* Na2WSe4 (Pnma): r2SCAN clamped-ion dielectric permittivity ε(∞) 4.81
* trigonal Na2Si(O2)3 (P321): r2SCAN clamped-ion dielectric permittivity ε(∞) 2.52, minimum optical vibrational frequency 28 1/cm, highest zone-centre vibrational frequency including the LO shift 975 1/cm, inverse effective dielectric constant (1/ε_∞ − 1/ε_0) 0.248
* triclinic KCO2(NO3) (P1): r2SCAN clamped-ion dielectric permittivity ε(∞) 1.98, minimum optical phonon frequency at q = 0 43 1/cm, highest zone-centre vibrational frequency including the LO shift 2412 1/cm
* monoclinic Be(BF4)F (Cc): r2SCAN clamped-ion dielectric permittivity ε(∞) 1.78
* monoclinic Tl3AgTe2 (P2_1/c): r2SCAN clamped-ion dielectric permittivity ε(∞) 15.70
* tetragonal TlGaTe2 (I4/mcm): r2SCAN clamped-ion dielectric permittivity ε(∞) 11.74
* monoclinic BaBiCuS3 (P2_1/m): r2SCAN clamped-ion dielectric permittivity ε(∞) 7.51, minimum optical vibrational frequency 42 1/cm, highest zone-centre vibrational frequency including the LO shift 286 1/cm, Cu Einstein frequency (other atoms held fixed) 102 1/cm
* monoclinic NaBeBO3 (Cc): r2SCAN clamped-ion dielectric permittivity ε(∞) 2.22